- Zr5TiSn2 (space group I4/mmm), +1.5% shear strain between [001] and [110]: PET-OMat-S (machine-learned potential) lowest zone-center optical phonon frequency (negative if imaginary) 59.77 cm-1
- GaSc2YN4 (space group Pmm2): HSE06 lowest zone-center optical phonon frequency (negative if imaginary) 119.9 cm-1